First-principles data

## cubic Rb2SiBr6 (Fm-3m, #225)
r²SCAN+rVV10 results
cell volume per atom: 30.3 A^3/atom

## HfPd2Zn (Pmmn)
r²SCAN results
cell volume per atom: 15.8 A^3/atom

## tetragonal TiCo4Si2 (P4_2/mnm, #136)
r²SCAN results
cell volume per atom: 12.1 A^3/atom

## monoclinic Fr2AmO2F4 (C2/m, #12)
r²SCAN results
cell volume per atom: 21.3 A^3/atom

## Nb8In (I4/mmm)
r²SCAN results
cell volume per atom: 18.4 A^3/atom

## Pd9PtSb2 (P4/mmm)
r²SCAN results
cell volume per atom: 15.8 A^3/atom

## tetragonal Cs2RbScF6 (I4/m, #87)
r²SCAN results
cell volume per atom: 20.5 A^3/atom

## orthorhombic CrOF (Pmmn, #59)
r²SCAN+U+rVV10 results
cell volume per atom: 10.7 A^3/atom